Calculated properties

C13H13AgN6O4 (P-1) was studied in r²SCAN+rVV10, where its formation energy equals -0.08 eV/atom.
LiScPdSn (F-43m) was studied in DFT-r2SCAN, where its computed least direct gap with spin-orbit coupling equals 0.99 eV.